DFT results

According to B3LYP-D4 (PySCF), a single molecule of H3Si-OH has a bond energy E(Si–O) of 5.047 eV and a reaction energy with a CF radical of -1.975 eV. At the HSE06 level, N hopping along Si⁰-Si²⁺-CH2(for O) at a Si(110)/SiO2 interface, model A (entry 70: Si-Si 2.40 Å, Si-O-Si 157°) at +4.4% strain with charge -1 (remark: the structure didn't stay intact) shows a net energy change on hopping of 0.874 eV and a diffusion barrier of 3.10 eV. According to r2SCAN (VASP, unrelaxed), P for Si in plane 1 (site 1, with 2 Pt and 2 Si as neighbours) at a contact of amorphous Pt0.50Si0.50 on Si, sample 3 has a segregation energy ΔE_seg vs. bulk of -0.805 eV and a change in n-type Schottky barrier height of -0.0668 eV. According to PET-MAD (a learned potential), a Σ11(113) grain boundary in Ir with Cl for its tight atom, in a 2-fold cell has a mean segregation energy ΔE_seg per point defect of 0.0237 eV, a grain-boundary energy γ_GB of 0.466 J/m2 and a grain-boundary free volume of 0.848 Å.